Calculated properties

Calculations on monoclinic Co₂In₂SnBi intermetallic (#8) with PET-OMat-S (machine-learned potential) yield an atomic volume of 20.8 A^3/atom.